DFT results

* monoclinic VTe₂ in C2/m, nanosheet, 1L nanosheet: HSE06+D3(BJ) net magnetic moment μ 0.52 Bohr magnetons per atom
* (101̄1)-oriented Fe₇Ta₆ mu phase surface, slab thickness = 4.1 Å: GGA-PBEsol net magnetic moment μ 0.59 Bohr magnetons per atom
* (100)-oriented tetragonal NpAsTe surface in P4/nmm, slab thickness = 6.1 Å: GGA-PBEsol net magnetic moment μ 1.14 Bohr magnetons per atom
* Co3Ga in I4/mmm, (100) surface, 3.6 Å film: r²SCAN net magnetic moment μ 1.33 Bohr magnetons per atom
* Ni₈Nb, (100)-oriented slab, around 11 Å thick, {110} surface in the parent cubic setting, substitutional Co on the outermost Ni sites: HSE net magnetic moment μ 0.71 Bohr magnetons per atom
* (100)-oriented tetragonal USiS surface in P4/nmm, slab thickness = 3.7 Å: LDA net magnetic moment μ 0.82 Bohr magnetons per atom
* (110)-oriented monoclinic FeCrSb₄ surface in P2/m, slab thickness = 8.3 Å: HSE12s net magnetic moment μ 1.11 Bohr magnetons per atom
* cubic CrAlLa₆O₂ in Fm3̄m: MS0 net magnetic moment μ 0.38 Bohr magnetons per atom